* wurtzite GaN (space group P63mc), Mn on Ga's site next to P on N's site, charge 0, spin 2, about C3v symmetry, nucleus: Mn with 3 N at 1.99 Å and 1 P at 2.24 Å, part of the defect and with the most spin: hybrid DFT (HSE06) (remark: transition-metal guests' couplings missed their lab check; the orbital term is left out, and may be large) principal value of A(⁵⁵Mn) with the smallest absolute value -58.5 MHz, ⁵⁵Mn principal hyperfine coupling constant of intermediate magnitude -58.5 MHz, largest-magnitude principal value of the ⁵⁵Mn hyperfine tensor -139 MHz, core-polarisation part of the ⁵⁵Mn Fermi contact term -241 MHz